Computed values

PBE+D4 predicts that LaSbN₂Cl₂ (Pmm2) (cell parameters taken from LaSbN₂Br₂) (remark: doubtful: the average over energy may be far from the value at the Fermi level itself, and can even change the other way) has a near-Fermi-level density of states (DOS, window half-width ≈ 0.2 eV) of 0.316 states/eV per atom.